compound; symmetry; system; functional; remark; formation enthalpy [eV]
Ti2VGe2; P4/mbm, No. 127; neutral antisite Ge on the vanadium sublattice, 30-atom simulation cell, with respect to the elemental phases; HSE; doubtful: it includes the strain energy of another functional's geometry; 1.8